When Si on In's site in CuAu-I ordered InGaAs2 [P-4m2] (In and Ga in alternate (001) planes (the real alloy is mostly random), charge +1) is calculated with r²SCAN (remark: such values missed their lab check; one k-point can split like atoms by about 0.3 eV), the initial-state As 3d binding-energy shift from the perfect crystal (mean over 4 atoms 2.4 Å from the defect's centre) is 0.61 eV.
When interstitial N in zinc-blende GaAs [F-43m] (charge +1) is calculated with r²SCAN (remark: such values missed their lab check; one k-point can split like atoms by about 0.3 eV), the initial-state As 3d binding-energy shift from the perfect crystal (mean over 2 atoms 1.9 Å from the defect's centre) is 1.02 eV, the initial-state As 3d binding-energy shift from the perfect crystal (one atom 3.4 Å from the defect's centre) is 0.30 eV, the initial-state As 3d binding-energy shift from the perfect crystal (one atom 3.6 Å from the defect's centre) is 0.35 eV, the initial-state As 3d binding-energy shift from the perfect crystal (one atom 3.7 Å from the defect's centre) is 0.15 eV, the initial-state As 3d binding-energy shift from the perfect crystal (one atom 4.0 Å from the defect's centre) is 0.16 eV and the initial-state As 3d binding-energy shift from the perfect crystal (one atom 4.2 Å from the defect's centre) is 0.22 eV.